Calculated properties

crystal  case  theory  formation energy [eV/atom]  measured
ilmenite-type sodium niobate  non-spin-polarized  r2SCAN+rVV10  -2.77  NaNbO3 (Pbcm): formation enthalpy = -1315.9 kJ/mol, or -2.7277 eV/atom (298 K)